DFT results

Crystal & System & Method & Remark & Result \\
\hline
amorphous La$_{2}$Si$_{2}$O$_{7}$ network & reaction Si-O + H2 → Si-H + H-O of one molecule with one Si-O bond, for cleavage of an individual 1.63 Å Si–O bond chosen for a low-lying transition state, target Si bearing 4 O, departing O shared by 1 Si and 2 La at 99° and 124° to that bond & PBE0-D3(BJ) on r2SCAN+rVV10 geometries & barely checked against measurements; a learned potential made the glass; other bonds change too; probably about 0.2 eV too low, to judge by coupled cluster on molecules; the search is unsure in glasses with a metal; the highest of 2 saddles; includes the molecule's move from another atom, where it may react more easily; a higher saddle may lie on the way & E$_{a}$ (from the molecule's lowest state next to the bond) 0.69 eV \\
α-AlF3(11-20) & ligand transfer F* + HI → I* + HF, which hands I to a top Al atom (originally bonded to 5 F), 1.39 nm² cell & r2SCAN+rVV10 & this method missed its lab check on barriers & E(TS) − E(adsorbed state) 0.45 eV; apparent activation barrier relative to the separated reactants -0.17 eV; energy barrier of the back reaction from the adsorbed products 0.57 eV \\